Calculations on ScRh4In3 (space group No. 12) with DFT (PBEsol) yield a volume per atom of 16.1 Å^3/atom.
With DFT (PBEsol), we obtain for SrCa4Bi2O2 (space group No. 25) a volume per atom of 24.6 Å^3/atom.
Calculations on ordered Cd0.5Hg0.5Te (space group No. 62) with Stillinger-Weber (force field) yield a volume per atom of 42.4 Å^3/atom.
Calculations on Pt4CuAg (space group No. 119) with EAM (force field) yield a volume per atom of 15.3 Å^3/atom.
With HSE06+D3, we obtain for Te2PtS6 (space group No. 12) a volume per atom of 24.4 Å^3/atom.
With DFT (r2SCAN), we obtain for BaPdGe2 (space group No. 166) a volume per atom of 23.9 Å^3/atom.
Calculations on MgHg2S3 (space group No. 44) with hybrid DFT (HSE06) yield a volume per atom of 24.8 Å^3/atom.
Calculations on In4Bi3Sb (space group No. 107) with DFT (PBEsol) yield a volume per atom of 28.9 Å^3/atom.
With DFT (r2SCAN), we obtain for Ca2CdAsBi (space group No. 36) a volume per atom of 28.7 Å^3/atom.
Calculations on Hg2MgBe2Se3Te2 (space group No. 8) with rSCAN yield a volume per atom of 25.7 Å^3/atom.
With MACE-MPA-0 (machine-learned potential), we obtain for Ca2LaSbO6 (space group No. 14) a volume per atom of 14.4 Å^3/atom.
Calculations on Hf3Pd3Bi2Sb (space group No. 174) with DFT (r2SCAN) yield a volume per atom of 20.5 Å^3/atom.
Calculations on LiBC (space group P-6m2) with DFT (r2SCAN) yield a volume per atom of 7.7 Å^3/atom.
Calculations on MgLa2MnO6 (space group No. 148) with SevenNet-l3i5 (machine-learned potential) yield a volume per atom of 12.0 Å^3/atom.
Calculations on CaLaPdCu (space group No. 6) with PET-OMat-S (machine-learned potential) yield a volume per atom of 24.7 Å^3/atom.
Calculations on Ti4CuAl3 (space group No. 160) with PET-OMAD-S (machine-learned potential) yield a volume per atom of 15.6 Å^3/atom.
Calculations on Na2AlScTe4 (space group P2/m) with DFT (PBEsol) yield a volume per atom of 27.5 Å^3/atom.
With DFT (r2SCAN), we obtain for Ba2Rh (space group No. 164) a volume per atom of 43.7 Å^3/atom.
Calculations on Na2PdH6 (space group No. 225) with r2SCAN+rVV10 yield a volume per atom of 10.4 Å^3/atom.
Calculations on Ba3Hf2ZrP6 (space group No. 12) with DFT (PBEsol) yield a volume per atom of 23.6 Å^3/atom.
With PET-OMAD-S (machine-learned potential), we obtain for AuAgGe4P4 (space group P2/c) a volume per atom of 19.2 Å^3/atom.
Calculations on Mg3Lu4Co2 (space group No. 10) with DFT (PBEsol) yield a volume per atom of 21.6 Å^3/atom.
Calculations on Cs3SbTe3 (space group No. 160) with DFT (PBEsol) yield a volume per atom of 45.3 Å^3/atom.
Calculations on CaNi4Sb2 (space group I4/mcm) with DFT (PBEsol) yield a volume per atom of 15.9 Å^3/atom.
With MEAM (force field), we obtain for Co4Ni (space group I4/m) a volume per atom of 11.0 Å^3/atom.
With DFT (r2SCAN), we obtain for Cr2MoVN4 (space group No. 187) a volume per atom of 8.7 Å^3/atom.
Calculations on Co2NiCu (space group No. 156) with DFT (PBEsol) yield a volume per atom of 10.6 Å^3/atom.
Calculations on Ti3Co4Zn (space group No. 12) with DFT (r2SCAN) yield a volume per atom of 12.7 Å^3/atom.
Calculations on Pt5Cu (space group P4/mmm) with PET-OMat-S (machine-learned potential) yield a volume per atom of 15.0 Å^3/atom.
With PET-OMat-S+D3(BJ) (machine-learned potential), we obtain for ordered CdSnP1.5As0.5 (space group No. 5) a volume per atom of 26.0 Å^3/atom.
Calculations on CdZn2SSe2 (space group No. 8) with DFT (PBEsol) yield a volume per atom of 23.1 Å^3/atom.
With DFT (r2SCAN), we obtain for ordered InSn0.5Si0.5O3 (space group No. 157) a volume per atom of 15.5 Å^3/atom.